With r²SCAN-L, we obtain for trigonal Zn$_2$Cu$_2$MgSr (space group P$\bar{3}$m1) a mean atomic volume of 19.4 A^3/atom.
With DFT (r2SCAN), we obtain for TlPF4 (space group C2) (remark: without LO-TO splitting) a highest optical phonon frequency at Γ of 770 cm⁻¹.
Calculations on orthorhombic Al$_2$AsSbO$_8$ (space group Cmmm) with MACE-MPA-0 (machine-learned potential) yield a shear modulus (VRH average) of 121.0 GPa, an E$_{Hill}$ of 301.0 GPa, a Poisson's ratio (Hill) of 0.244, a longitudinal acoustic velocity (polycrystalline average) of 8.226 km s⁻¹, a polycrystalline shear wave velocity of 4.789 km s⁻¹ and an elastic Debye temperature θ$_D$ of 735.9 K.
With PET-MAD-S 1.6+D3(BJ) (machine-learned potential), we obtain for rhombohedral Zn$_2$HgMgS$_4$ (space group R3m) (ε$_{biax}$ = -1.2% in the (0001) plane) a strain energy of 2.246 meV/atom and a mean in-plane stress (negative in compression) of -1.414 GPa.
Calculations on tetragonal CuFr$_5$O$_2$Po (space group P4/mmm) (+1% uniaxial deformation along [110]) with DFT (PBEsol) (remark: without LO-TO splitting) yield a highest optical phonon frequency at Γ of 599 cm⁻¹.
Calculations on hexagonal Al$_3$CuNiLiY$_3$ (space group P$\bar{6}$) with DFT (r2SCAN) yield a near-Fermi-level density of states (DOS, window half-width ≈ 0.2 eV) of 0.765 states/eV per atom.
Calculations on Sr2IrCd (space group Cm) with vdW-DF3-opt2 yield a computed band gap E$_g$ of 0.00 eV.
With mBEEF, we obtain for trigonal Al$_2$Nb$_5$TiC$_4$ (space group P3m1) a near-Fermi-level density of states (DOS, window half-width ≈ 0.4 eV) of 0.309 states/eV per atom.
Calculations on rhombohedral ordered CdS$_{0.2}$Te$_{0.8}$ (space group R3m) (+0.8% uniaxial deformation along [1$\bar{1}$00]) with Stillinger-Weber (force field) yield a mean atomic volume of 32.1 A^3/atom.
Calculations on CsRbAu2F8 (space group Imm2) with DFT (r2SCAN) yield an ε$_s$ of 5.8.
With DFT (PBEsol), we obtain for rhombohedral Al$_2$GaBAs$_4$ (space group R3m) an elastic Debye temperature θ$_D$ of 385.1 K.
With PET-OMat-S (machine-learned potential), we obtain for trigonal Ga$_2$SrH$_2$ (space group P$\bar{3}$m1) an enthalpy of formation of -0.41 eV/atom.
Calculations on trigonal CaBaLi$_2$P$_2$ (space group P$\bar{3}$m1) with hybrid DFT (HSE06) yield a lowest zone-center optical phonon frequency (negative if imaginary) of 83.51 cm⁻¹.
With CHGNet 0.3.0 (machine-learned potential), we obtain for rhombohedral RhSrF$_6$ (space group R$\bar{3}$) a lowest zone-center optical phonon frequency (negative if imaginary) of 85.90 cm⁻¹.
With r²SCAN+D3(BJ)-ATM, we obtain for monoclinic In$_6$CdZn$_2$Y$_3$ (space group C2/m) (-1% uniaxial deformation along [010]) a mean atomic volume of 22.5 A^3/atom.
Calculations on La3YS8 (space group P1) with DFT (r2SCAN) yield an enthalpy of formation of -2.10 eV/atom.
With hybrid DFT (HSE06), we obtain for monoclinic SnCsH (space group P2$_1$/m) a lowest zone-center optical phonon frequency (negative if imaginary) of 45.39 cm⁻¹.
Calculations on Nb6PtGa (space group Pm-3) with OFR2 yield a near-Fermi-level density of states (DOS, window half-width ≈ 0.2 eV) of 1.468 states/eV per atom.
With DFT (r2SCAN), we obtain for rhombohedral Ga$_2$O$_3$ (space group R3m) (biaxially strained by -1.5% in the (0001) plane, cell otherwise fixed) a mean distance to the closest neighbouring atom of 1.927 Å, a shortest O–neighbor distance in the first coordination shell of 1.792 Å and a longest O–neighbour distance in the first coordination sphere of 2.049 Å.
Calculations on hexagonal AlRbPH (space group P6$_3$mc) (ε$_{biax}$ = +1.5% in the (0001) plane) with rev-vdW-DF2 yield a computed minimum direct band gap of 2.490 eV.
Calculations on tetragonal Pt$_5$NiTi (space group P4/mmm) with DFT (r2SCAN) yield an a-axis length of 3.912 Å, a c of 7.067 Å, a mass density of 16.61 g cm⁻³ and a mean distance to the closest neighbouring atom of 2.589 Å.
With TM, we obtain for orthorhombic AlGaSc$_4$N$_6$ (space group Amm2) a computed minimum direct band gap of 0.733 eV.
Calculations on monoclinic VTaMo$_2$C$_2$ (space group Cm) with PET-OMat-S (machine-learned potential) (remark: without LO-TO splitting) yield a highest optical phonon frequency at Γ of 713 cm⁻¹.
With r²SCAN+D3(BJ), we obtain for NbVO5 (space group P21/m) (remark: doubtful) a directional harmonic mean hole mass ⟨1/m$_h$*⟩⁻¹ of 2.223 m₀.
Calculations on orthorhombic ordered PtSe$_{0.5}$S$_{0.5}$ (space group Fmmm) (-1.5% uniaxial deformation along [100]) with rev-vdW-DF2 (remark: without LO-TO splitting) yield a highest optical phonon frequency at Γ of 385 cm⁻¹.
With hybrid DFT (HSE06), we obtain for cubic CuYCaSi (space group F$\bar{4}$3m) a near-Fermi-level density of states (DOS, window half-width ≈ 0.2 eV) of 0.356 states/eV per atom, a mean Fermi speed of 5.260 10⁵ m/s, a shear modulus (VRH average) of 40.68 GPa, an E$_{Hill}$ of 100.2 GPa, an elastic stiffness c11 of 108.7 GPa and an elastic stiffness c12 of 38.93 GPa.
Calculations on orthorhombic Al$_2$Te$_3$ (space group Imm2) with hybrid DFT (HSE06) yield a computed band gap E$_g$ of 1.78 eV. Experimentally, Al2Te3 (phase not stated) has a band gap of 2.5 eV.
With hybrid DFT (HSE06), we obtain for trigonal TiScN (space group P3m1) (cell parameters taken from ScZrN) a computed band gap E$_g$ of 0.00 eV.
With MACE-MPA-0 (machine-learned potential), we obtain for rhombohedral InSc$_2$Se (space group R3m) a shear modulus (VRH average) of 30.45 GPa, an E$_{Hill}$ of 78.21 GPa, an elastic stiffness c11 of 90.28 GPa, an elastic stiffness c12 of 41.14 GPa, an elastic stiffness c13 of 45.80 GPa and an elastic stiffness c33 of 98.20 GPa.
With DD-PBE0, we obtain for tetragonal NaCsS (space group P4/nmm) a computed band gap E$_g$ of 4.19 eV.
Calculations on rhombohedral Mg$_2$BaP$_2$O$_8$ (space group R$\bar{3}$) with DFT (PBEsol) (remark: without LO-TO splitting) yield a highest optical phonon frequency at Γ of 1146 cm⁻¹.
With hybrid DFT (HSE06), we obtain for tetragonal Pt$_4$Ru (space group I4/m) a near-Fermi-level density of states (DOS, window half-width ≈ 0.2 eV) of 0.807 states/eV per atom, a shear modulus (VRH average) of 112.2 GPa, an E$_{Hill}$ of 298.8 GPa, an elastic stiffness c11 of 428.9 GPa, an elastic stiffness c12 of 218.0 GPa and an elastic stiffness c13 of 235.6 GPa.